Simulation summary

diamond-cubic Ge (Fd-3m), interstitial Fe, charge +1, 3 unpaired electrons
functional: r²SCAN
remark: rough, as its electronic state depends on the k-points; rough, as an atom is too loosely held to be harmonic
Fe–Ge stretching force constant for the 2 nearest Ge neighbors: 2.9 eV/Å²
k_stretch(Fe–Ge) for the 3rd nearest Ge: 2.8 eV/Å²
Fe–Ge stretching force constant for the 4th nearest Ge atom: 3.3 eV/Å²
k_stretch(Fe–Ge) for the 5th–6th nearest Ge: 0.8 eV/Å²
Fe–Ge stretching force constant for the 7th nearest Ge atom: 0.7 eV/Å²
k_stretch(Fe–Ge) for the 8th–9th nearest Ge: 1.0 eV/Å²